{"compound": "orthorhombic heptachromium tricarbide", "method": "revTPSS", "spin magnetic moment of Cr [μ_B]": 0.00}
{"compound": "tetragonal Fe2Ge3", "space_group": "P-4c2", "method": "r2SCAN+rVV10", "spin magnetic moment of Fe [μ_B]": 1.81}